With r2SCAN+rVV10, we obtain for the band of the antisymmetric C-H stretch of CH3 bonded to C (6 modes per cell) at the reacting site before the step O-SiH2(NHtBu)* + H2O → O-SiH2(OH)* + tBuNH2 (earlier: SiH2(NHtBu)2 binds at O-H and loses NHtBu as tBuNH2) on amorphous InGaZnO4 with 6.9 OH per nm² (1.2 nm² cell) (remark: not checked against measurements; one small patch, and a learned potential made the glass) an out-of-plane IR intensity per cell of 40 km/mol.
With HISS, we obtain for a vanadium substitutional on Al in α-alumina in R-3c (total magnetization (μB): 0 for q = +2, 1 for q = +1) (remark: such values missed their lab check) an Eem for electron capture at q = +2 (vertical, if radiative) of 6.58 eV, a Franck-Condon photoionization energy for electron release from charge +1 of 9.35 eV, an Eem for hole capture at q = +1 (vertical, if radiative) of 0.10 eV and an E_abs for hole photoemission to the valence band from q = +2 (vertical) of 2.87 eV.
Calculations on an O atom (bonded to 3 Hf at 2.03 to 2.24 Å; 2.5 Å from the defect's centre; 3.3 Å into the amorphous HfO2 from the interface) at an O vacancy (charge 0; 1.9 Å into the amorphous HfO2 from the interface) in a stack of bilayer of a-HfO2 on top of a-InGaZnO4 with HSE06 hybrid DFT (remark: one small model of the interface; includes a wider rearrangement of the stack; atoms move off their sites; the carrier is trapped on other atoms nearby) yield an oxygen partial atomic charge (IAO scheme, ground state) of -0.76 e.
Calculations on Ca on Ga's site next to Sc on Ga's site in wurtzite GaN in P63mc (charge 0, spin 1/2, about C1 symmetry, nucleus: Ga with 4 N at 1.92 to 1.96 Å, 1.96 Å from the atom with the most spin, the lower in isotropic coupling's size of 2 such) with PBEsol on HSE06 geometries (remark: the isotropic part lacks core polarization) yield an isotropic hf interaction constant a of ⁶⁹Ga of -56.0 MHz and an axial hyperfine coupling constant b of ⁶⁹Ga (with A∥ = a + 2b) of 2.36 MHz.
Calculations on the reaction AlCl3(g) → AlCl2* + Cl* (dissociative adsorption) at the two atoms of one dimer (bare Si and bare Si) on 3C-SiC(001)-2×1, otherwise covered with H (surface supercell of 1.52 nm²) with r2SCAN+rVV10 (remark: this method missed its lab check on barriers; a higher saddle may lie on the way; the saddle covers only a later part of the step; the saddle covers only part of the step) yield a reverse activation energy of 0.13 eV.
Calculations on a Ga substitutional on Al neighboring an Al monovacancy (Ga_Al–V_Al) in aluminum nitride (AlN) (charge -1, spin 1, about C1 symmetry, nucleus: Al with 4 N at 1.86 to 1.89 Å, 3.8 Å from the atom with the most spin, mean of 2 alike) with HSE06 hybrid DFT (remark: the isotropic part lacks core polarization) yield a ²⁷Al Fermi contact coupling A_iso of -14.2 MHz and a ²⁷Al dipolar hyperfine coupling b (A∥ = a_iso + 2b) of 0.64 MHz.
With r2SCAN-D4/SMD//B3LYP-D4 with no outer waters, we obtain for the aqueous conversion of [Fe(C2HO4)(H2O)4]⁺ (octahedral, quintet, ligand bound by 2 carboxyl O, protonated at carboxyl O) to [Fe(C2HO4)(H2O)5]⁺ (octahedral, quintet, ligand bound by 1 carboxyl O, protonated at carboxyl O) (balanced by liquid water; ligand, in any protonation state: oxalate) (remark: not checked against measurements) a standard Gibbs free energy change at 25 °C of 14.1 kJ mol⁻¹.
Calculations on vacancy-mediated migration of Fe in dinickel silicide (Ni2Si) in Pnma (substitutional on the Ni site, paired with a Ni vacancy, b < a < c setting) with optB86b-vdW on r2SCAN geometries (remark: not checked against measurements) yield a solute–vacancy binding energy (positive = attractive) of 0.00 eV.
Calculations on an O atom (bonded to C, and to Hf of the surface; one of 2 alike) of intact adsorbed Cr(CO)6 on surface-hydroxylated m-HfO2(-111) (2.3 OH_t and 2.3 OH_br per nm²) (surface coverage 0.76 nm⁻²) with PBEsol ΔSCF on r2SCAN+rVV10 geometries (remark: not checked against measurements; a bond of the surface opens) yield an O 1s binding energy minus that of O bonded to C in gaseous Cr(CO)6 of -1.76 eV.
Calculations on Ga-substituted wurtzite Zn0.67Mg0.33O (cation-site fraction 8.33%) with compensating cation vacancies (cation-site fraction 4.17%) (fully relaxed, single Zn26Mg16Ga4O48 SQS) with DFT-LDA (remark: the same calculation in r2SCAN+rVV10 missed its lab check) yield a high-frequency relative permittivity ε∞ perpendicular to c of 3.91 and an ion-clamped dielectric constant parallel to c of 3.99.
With r2SCAN meta-GGA, we obtain for a Li substitutional on Zn (Li_Zn) in zinc selenide (ZnSe) (charge -1, atom: Se with 3 Zn at 2.41 Å and 1 Li at 2.47 Å, 2.5 Å from the defect) a ground-state Bader charge of Se of -0.89 e and a Bader charge difference Δq of Se (defective minus pristine crystal) of -0.09 e.
Calculations on an H atom (of a hydroxyl; nearest O at 0.967 and 2.48 Å; its O has Zn at 1.99 Å (which has 5 O), Zn at 2.03 Å (4 O), Zn at 2.15 Å (5 O)) at interstitial H (charge +1; as a hydroxyl; nearest metals Zn at 2.2 Å, Zn at 2.3 Å, Zn at 2.5 Å, Zn at 2.8 Å and Zn at 2.9 Å) in amorphous In-Zn oxide (In:Zn = 1:5) with LAK on r2SCAN geometries (remark: such values missed their lab check, which had only other elements; a learned potential made the glass) yield a C_Q (e²qQ/h) of ²H of 0.307 MHz and a quadrupole asymmetry parameter η of 0.02.
With r2SCAN meta-GGA, we obtain for an In atom (bonded to 6 O; 3.60 Å from the defect) at interstitial H (charge -1; as H on metal; nearest metals Zn at 1.7 Å, In at 1.8 Å, In at 2.8 Å, In at 2.8 Å and Ga at 3.4 Å) in a-In–Ga–Zn–O with cation ratio In:Ga:Zn = 3:1:2 (remark: such values missed their lab check, which had only other elements; a learned potential made the glass; usually not the lowest form at this charge; the sign means little, as η is near 1) a ¹¹⁵In nuclear quadrupole coupling constant (C_Q) of -191 MHz and a quadrupole asymmetry parameter η of 0.95.
Calculations on an O atom (neighbours In at 2.08 Å (which has 5 O), In at 2.18 Å (5 O), In at 2.24 Å (6 O), In at 2.53 Å (6 O); 1.98 Å from the defect) at an O vacancy (charge +2; the missing O was bonded to 3 In; nearest metals In at 2.0 Å, In at 2.0 Å, In at 2.2 Å, In at 3.4 Å and In at 3.4 Å) in amorphous In-Zn oxide (In:Zn = 2:1) (1 eV broadening, energy scale calibrated to ZnO's measured peak) with LAK with a full core hole on r2SCAN geometries (remark: such values missed their lab check; a learned potential made the glass) yield a leading-edge position of the O K-edge XAS at σ_abs = 0.25 Mb of 531.20 eV, an absorption-weighted mean photon energy ⟨E⟩ at the O K edge from 528 to 548 eV of 537.96 eV, an O K-edge XAS peak position (1st of 4 peaks) of 532.8 eV, an O K-edge XAS peak position (peak 2 of 4) of 536.2 eV, an O K-edge XANES peak position (peak 3 of 4) of 540.8 eV and an energy position of peak 4 of 4 in the O K-edge X-ray absorption near-edge structure of 545.6 eV.
With RPBE//rev-vdW-DF2, we obtain for the reaction MoCp2Cl2* → MoCp2Cl* + Cl* on Mo(110) precovered with 9.1 NH per nm² (A = 1.75 nm²) (remark: the layer has a lower arrangement that the search missed; the layer rearranges into a higher form than its reference, and a lower one may exist; any barrier to entering the layer is left out) an ETS relative to the gas-phase reactant of 0.43 eV.
Calculations on As on Se's site in free-standing monolayer 1T-SnSe2 with rev-vdW-DF2 (remark: not checked against measurements) yield a formation energy of the neutral defect relative to solid As and solid Se of 1.66 eV.
With r2SCAN+rVV10, we obtain for Ga/Y co-doped rocksalt AlN with 12.5% Ga and 12.5% Y on the cation sites (fully relaxed, single Al36Ga6Y6N48 SQS) (remark: not checked against measurements) a lattice parameter a of 4.201 Å.
Calculations on Os on Zr's site in monoclinic ZrO2 in P21/c (charge +2, spin 1, about C1 symmetry, nucleus: Os with 7 O at 1.88 to 2.10 Å, part of the defect and with the most spin) with r2SCAN on HSE06 geometries yield a N↑ − N↓ in the atom's Voronoi cell of 1.269 electrons.
With HSE06 on r2SCAN geometries, we obtain for a Zn atom (bonded to 4 O; 3.23 Å from the defect) at an O vacancy (charge 0; the missing O was bonded to 1 In, 1 Ga and 1 Zn; nearest metals Zn at 2.1 Å, In at 2.3 Å, Ga at 2.5 Å, Ga at 2.6 Å and Zn at 3.2 Å) in a-In–Ga–Zn–O with cation ratio In:Ga:Zn = 3:2:1 (remark: such values missed their lab check; a learned potential made the glass) a ⁶⁷Zn quadrupolar coupling constant C_Q of 16.9 MHz.
Calculations on the reaction Pt(MeCp)(CH3)3* + H* → Pt(CH3)3* + MeCpH* on Pt(111) (MeCpH: 1-methylcyclopentadiene) with rev-vdW-DF2 (remark: this method missed its lab check; only an estimate, as no saddle converged) yield an activation energy Ea (reference: reactants adsorbed separately) of 0.76 eV.
Calculations on Zn impurity in palladium silicide (Pd2Si) in P-62m (chemical potentials bounded by the elemental phases or spontaneous vacancy formation, competing compounds not considered) with PBEsol on r2SCAN geometries (remark: the same calculation in r2SCAN missed its lab check) yield an activation energy for Pd-vacancy-mediated diffusion at equilibrium under Pd-rich conditions, referenced to the most stable site of 5.14 eV and an activation energy for Pd-vacancy-mediated diffusion at equilibrium under Si-rich conditions, referenced to the most stable site of 1.74 eV.
Calculations on the ligand transfer F* + SiHCl(CH3)2 → H* + SiFCl(CH3)2, which hands H to a top Hf atom (originally bonded to 6 F) on glassy HfF4 (cell area 1.39 nm²) with r2SCAN+rVV10 (remark: one site of one small amorphous model) yield an interatomic H-Hf distance in the activated complex (bond made by the reaction) of 1.93 Å, an interatomic Si-F distance in the activated complex (bond made by the reaction) of 1.92 Å, a Si-H separation at the saddle point (bond broken in the reaction) of 1.69 Å, a F-Hf separation at the saddle point (bond broken in the reaction) of 2.05 Å and a lower bound for the TS imaginary mode (magnitude) of 90 1/cm.
With r2SCAN meta-GGA, we obtain for substitutional O on the As site at the Al-core 30° Shockley partial in aluminum arsenide (AlAs) in F-43m (Burgers vector 1/6⟨112⟩, line along ⟨110⟩, glide plane (111), core structure: glide set, with its core atoms paired along the line, one defect per 16.1 Å of line) a shortest interatomic distance to O at the core in charge state +1 of 1.86 Å, a q_Löwdin(O) at the dislocation core, defect charge q = +1 of -0.81 e, a distance from the dislocation core center to the most stable site, q = +1 of 2.9 Å and a percentage excess in Voronoi volume, in the pristine core, at its preferred site in charge state +1 of -1.0 %.
With r2SCAN meta-GGA, we obtain for an H atom (neighbours Zn at 1.64 Å (which has 3 O), Zn at 1.67 Å (3 O); nearest O at 2.89 and 2.89 Å) at an O vacancy holding two H (charge +2; as one H on metal and a hydroxyl; the missing O was bonded to 1 Ga and 3 Zn; nearest metals Zn at 1.7 Å, Zn at 2.0 Å, Zn at 2.9 Å, Ga at 3.0 Å and Zn at 3.1 Å) in a-Ga-Zn-O (cation ratio Ga:Zn = 1:2) (remark: such values missed their lab check, which had only other elements; a learned potential made the glass; includes a lasting rearrangement of the glass; the sign means little, as η is near 1) a C_Q (e²qQ/h) of ²H of 0.048 MHz and a quadrupole asymmetry parameter η of 1.
With LAK on r2SCAN geometries, we obtain for anatase TiO2 (I41/amd) with Sb on 6.25% of the Ti sites (1.8×10²¹ cm⁻³) (periodic array of neutral dopants, at the undoped r2SCAN lattice, no spin-orbit coupling) (remark: the same calculation in HSE06 missed its lab check) a m_opt,∥c (undoped host, RBA, matched electron concentration) of 13.5 m0 and a m_opt,⊥c (undoped host, RBA, matched electron concentration) of 0.782 m0.
Calculations on an O atom (bonded to 3 Ga; to 2 Ga without the defect; 2.98 Å from the defect) at an O vacancy (charge +2; the missing O was bonded to 3 Ga; nearest metals Ga at 2.1 Å, Ga at 2.6 Å, Ga at 2.7 Å, Ga at 2.9 Å and Ga at 3.8 Å) in amorphous Ga-Zn oxide (Ga:Zn = 5:1) with LAK on r2SCAN geometries (remark: such values missed their lab check; a learned potential made the glass; includes a lasting rearrangement of the glass) yield a ¹⁷O C_Q of 5.99 MHz.
With r2SCAN-D4/SMD//B3LYP-D4, we obtain for Ge(GeH3)3-GeH3 + F⁻ + NH4⁺ in water, Ge-Ge bond cleavage (cluster model of germanium) (3 more waters included explicitly, 1 mol dm⁻³ etchant with its components already associated, proceeds directly with no adduct) (remark: this method missed its lab check) a Gibbs free energy of the reactant complex relative to the separated reactants at 25 °C of 28.1 kJ mol⁻¹, a relative free energy of the post-cleavage intermediate carrying a new group on its center (25 °C, sum of isolated reactants set to zero) of 145.2 kJ mol⁻¹, a relative free energy of the second transition structure (H transfer) at 25 °C, with the sum of the isolated reactants set to zero of 164.7 kJ mol⁻¹ and a relative free energy of the product complex (PC) at 25 °C, with the sum of the isolated reactants set to zero of 80.0 kJ mol⁻¹.
With DD-RSH-CAM, we obtain for an Ir substitutional on Sc (Ir_Sc) in ScAl7N8 in Cm (atomically ordered alloy) (remark: spin-orbit coupling matters here, and is left out; less sure for a partly filled d or f shell; a charge may not be stable; the carriers may be the host's own) a transition level ε(3+/2+) measured from the VBM of 0.18 eV and a transition level ε(3+/2+) measured down from the CBM of 5.82 eV.
With ωB97X-D3(BJ), we obtain for the transition state of the gas-phase ligand exchange GaF3 + SiCl4 → GaClF2 + SiCl3F (singlet path) a Si···F separation in the nascent bond of 1.80 Å and a Si–F Mayer bond order (forming bond) of 0.68.
Calculations on a Si atom (in Cl3Si; bonded to 3 Cl, and to O of the surface) of the adsorbed product of the step O-H* + SiCl4 → O-SiCl3* + HCl on wurtzite ZnO(10-10) hydroxylated to 3.0 terminal and 3.0 bridging OH plus 3.0 adsorbed H2O per nm² (surface coverage 0.75 nm⁻²) with r2SCAN on r2SCAN+rVV10 geometries (remark: the product may have lower forms) yield a ground-state Bader charge of Si of 2.98 e, a Bader charge of Si with the core hole (hole charge included) of 2.63 e and a gain in QTAIM electron population of the adsorbate due to the core hole (exaggerates the charge transfer) of 0.30.
Calculations on silicon-doped tetragonal-phase Hf0.75Zr0.25O2 (P42/nmc), doping level 6.25% of cation sites (fully relaxed, single Hf23Zr7Si2O64 SQS) with r2SCAN meta-GGA (remark: not checked against measurements; the tetragonal cell is distorted, and is tetragonal only on average) yield a calculated band gap (counting any defect levels) of 4.83 eV.
Calculations on a S substitutional on O neighboring a S substitutional on O (S_O–S_O) in α-quartz silica (charge +1, spin 1/2, about C2 symmetry, nucleus: O with 2 Si at 1.60 to 1.63 Å, 3.06 Å from the atom with the most spin, mean of 2 alike) with HSE06 hybrid DFT yield a smallest-magnitude principal value of the ¹⁷O hyperfine tensor of -1.06 MHz, an oxygen-17 hyperfine interaction tensor eigenvalue with the middle absolute value of -1.13 MHz, a ¹⁷O principal hyperfine coupling constant (largest in magnitude) of -4.19 MHz and a core correction A1c to the ¹⁷O Fermi-contact hyperfine coupling of 0.71 MHz.